First-principles data

| Crystal | Case | Method | Remark | Result |
|---|---|---|---|---|
| pair of neutral S and Kr atoms in vacuum | lowest electronic state found, spin-unrestricted | scalar-relativistic ωB97M-V | unlike r2SCAN's | net number of unpaired electrons at 2.4 Å 0.00 |
| pair of neutral C and Ta atoms in vacuum | lowest electronic state found, spin-unrestricted | scalar-relativistic LDA | unlike r2SCAN's | net number of unpaired electrons at 1 Å 1 |
| pair of neutral Si and Ag atoms in vacuum | lowest electronic state found, spin-unrestricted | scalar-relativistic LDA | unlike r2SCAN's | net number of unpaired electrons at 1.3 Å 1; net number of unpaired electrons at 1.4 Å 1; net number of unpaired electrons at 1.5 Å 1 |
| an isolated pair of neutral W and Bi atoms | lowest electronic state found, spin-unrestricted | scalar-relativistic r2SCAN | - | net number of unpaired electrons at 1.1 Å 1; net number of unpaired electrons at 1.2 Å 1; net number of unpaired electrons at 1.3 Å 1; net number of unpaired electrons at 1.4 Å 1; net number of unpaired electrons at 1.5 Å 1; net number of unpaired electrons at 1.6 Å 3 |
| system of two uncharged Xe atoms in free space | lowest electronic state found, spin-unrestricted | scalar-relativistic r2SCAN | - | net number of unpaired electrons at 0.9 Å 2; net number of unpaired electrons at 1 Å 2; net number of unpaired electrons at 1.1 Å 2; net number of unpaired electrons at 1.2 Å 2; net number of unpaired electrons at 1.3 Å 2; net number of unpaired electrons at 1.4 Å 2 |
| pair of neutral Mo and Cd atoms in vacuum | lowest electronic state found, spin-unrestricted | scalar-relativistic Hartree-Fock | unlike r2SCAN's | net number of unpaired electrons at 0.7 Å 4; net number of unpaired electrons at 0.8 Å 4; net number of unpaired electrons at 0.9 Å 4; net number of unpaired electrons at 1.3 Å 4; net number of unpaired electrons at 1.5 Å 6; net number of unpaired electrons at 1.6 Å 6 |
| an isolated pair of neutral C and P atoms | lowest electronic state found, spin-unrestricted | scalar-relativistic r2SCAN | - | net number of unpaired electrons at 0.7 Å 1; net number of unpaired electrons at 0.8 Å 1; net number of unpaired electrons at 0.9 Å 1; net number of unpaired electrons at 1 Å 1; net number of unpaired electrons at 1.1 Å 1; net number of unpaired electrons at 1.2 Å 1 |
| pair of neutral Se and Ir atoms in vacuum | lowest electronic state found, spin-unrestricted | scalar-relativistic LDA | unlike r2SCAN's | net number of unpaired electrons at 1.1 Å 1; net number of unpaired electrons at 2 Å 1 |
| pair of neutral Zr and Ba atoms in vacuum | lowest electronic state found, spin-unrestricted | scalar-relativistic Hartree-Fock | unlike r2SCAN's | net number of unpaired electrons at 0.45 Å 4; net number of unpaired electrons at 2 Å 6; net number of unpaired electrons at 2.4 Å 4 |
| pair of neutral N and Cr atoms in vacuum | lowest electronic state found, spin-unrestricted | scalar-relativistic MP2 | unlike r2SCAN's | net number of unpaired electrons at 0.7 Å 1 |
| pair of neutral Zr and Hg atoms in vacuum | lowest electronic state found, spin-unrestricted | scalar-relativistic LDA | unlike r2SCAN's | net number of unpaired electrons at 0.4 Å 2; net number of unpaired electrons at 1 Å 2 |
| pair of neutral Cl and Ag atoms in vacuum | lowest electronic state found, spin-unrestricted | scalar-relativistic CCSD(T) | unlike r2SCAN's | net number of unpaired electrons at 0.4 Å 0.00 |
| pair of neutral Be and Cd atoms in vacuum | lowest electronic state found, spin-unrestricted | scalar-relativistic CCSD(T) | unlike r2SCAN's | net number of unpaired electrons at 1.6 Å 0.00; net number of unpaired electrons at 1.8 Å 0.00 |
| pair of neutral He and Sc atoms in vacuum | lowest electronic state found, spin-unrestricted | scalar-relativistic r2SCAN | spin-contaminated, so the true ground state's may differ | net number of unpaired electrons at 2 Å 1; net number of unpaired electrons at 2.2 Å 1; net number of unpaired electrons at 2.4 Å 1; net number of unpaired electrons at 2.6 Å 1; net number of unpaired electrons at 2.8 Å 1; net number of unpaired electrons at 3 Å 1 |
| pair of neutral I and Ta atoms in vacuum | lowest electronic state found, spin-unrestricted | scalar-relativistic Hartree-Fock | unlike r2SCAN's | net number of unpaired electrons at 2 Å 4 |
| pair of neutral As and Ta atoms in vacuum | lowest electronic state found, spin-unrestricted | scalar-relativistic MP2 | unlike r2SCAN's | net number of unpaired electrons at 1.3 Å 2; net number of unpaired electrons at 1.5 Å 0.00; net number of unpaired electrons at 2.2 Å 0.00 |
| pair of neutral Sr and Mo atoms in vacuum | lowest electronic state found, spin-unrestricted | scalar-relativistic Hartree-Fock | unlike r2SCAN's | net number of unpaired electrons at 2 Å 4; net number of unpaired electrons at 2.2 Å 6; net number of unpaired electrons at 2.4 Å 6; net number of unpaired electrons at 2.6 Å 6 |
| pair of neutral Be and Hf atoms in vacuum | lowest electronic state found, spin-unrestricted | scalar-relativistic r2SCAN | - | net number of unpaired electrons at 0.45 Å 0.00; net number of unpaired electrons at 0.5 Å 0.00; net number of unpaired electrons at 0.6 Å 0.00; net number of unpaired electrons at 0.7 Å 0.00; net number of unpaired electrons at 0.8 Å 0.00; net number of unpaired electrons at 0.9 Å 0.00 |
| pair of neutral Cl and Ga atoms in vacuum | lowest electronic state found, spin-unrestricted | scalar-relativistic Hartree-Fock | unlike r2SCAN's | net number of unpaired electrons at 0.25 Å 2; net number of unpaired electrons at 0.35 Å 2 |
| an isolated pair of neutral Be and Tl atoms | lowest electronic state found, spin-unrestricted | scalar-relativistic r2SCAN | - | net number of unpaired electrons at 1 Å 3; net number of unpaired electrons at 1.1 Å 3; net number of unpaired electrons at 1.2 Å 3; net number of unpaired electrons at 1.3 Å 3; net number of unpaired electrons at 1.4 Å 3; net number of unpaired electrons at 1.5 Å 3 |
| pair of neutral La and Lu atoms in vacuum | lowest electronic state found, spin-unrestricted | scalar-relativistic Hartree-Fock | unlike r2SCAN's | net number of unpaired electrons at 2.2 Å 4 |
| pair of neutral Cl and V atoms in vacuum | lowest electronic state found, spin-unrestricted | scalar-relativistic Hartree-Fock | unlike r2SCAN's | net number of unpaired electrons at 1 Å 6; net number of unpaired electrons at 1.2 Å 2; net number of unpaired electrons at 1.3 Å 2; net number of unpaired electrons at 1.4 Å 2; net number of unpaired electrons at 1.5 Å 2 |
| pair of neutral Li and V atoms in vacuum | lowest electronic state found, spin-unrestricted | scalar-relativistic r2SCAN | - | net number of unpaired electrons at 0.07 Å 4; net number of unpaired electrons at 0.1 Å 4; net number of unpaired electrons at 0.125 Å 2; net number of unpaired electrons at 0.15 Å 2; net number of unpaired electrons at 0.2 Å 2; net number of unpaired electrons at 0.25 Å 2 |
| pair of neutral Ni and Sn atoms in vacuum | lowest electronic state found, spin-unrestricted | scalar-relativistic PBE0 | unlike r2SCAN's | net number of unpaired electrons at 0.35 Å 0.00; net number of unpaired electrons at 2.2 Å 2 |